Simulation summary

Within r²SCAN with HSE06 band edges, interstitial oxygen in barium metaniobate (Pbam, No. 55) (under the most favorable growth conditions for the defect) is found to have a formation energy in the +2 charge state with the Fermi level at the valence band maximum of -0.04 eV.